| Formula | System | Theory | Remark | Ground-state QTAIM charge of Co [e] | Bader charge of Co with the core hole (hole charge included) [e] |
|---|---|---|---|---|---|
| uncovered (111) face of CoSi2 with a terminal silicon–cobalt–silicon trilayer | surface Co atom (bonded to 7 Si, and to Si of the adsorbate; 0.5 Å below the adsorbate-free surface's top heavy atom) beside reacted SiH2(NEt2)2 (split into C8H21N2Si (on Co and Si) and H (on Co)), adsorbate coverage of 0.91 per nm² | r2SCAN on r2SCAN+rVV10 geometries | other products may be lower | -1.30 | -0.97 |